According to rev-vdW-DF2//r2SCAN+rVV10, the reaction O-WCl4* + SiH4 → O-WHCl3* + SiH3Cl (ligand swap with a co-reactant; following O-H* + WCl5 → O-WCl4* + HCl; the grafted W is bonded to one O and one OH of the surface) on α-cristobalite SiO2(101) surface with a single-silanol density of 4.9 nm⁻² (1.63 nm² cell) (remark: not checked against measurements) has an Ea from the adsorbed state of 0.84 eV, a transition-state energy relative to the separated reactants of 0.56 eV, a reverse barrier from the adsorbed products of 0.60 eV and an overall barrier height, largest energy difference between any state and a later, higher one, counting desorption of 0.84 eV.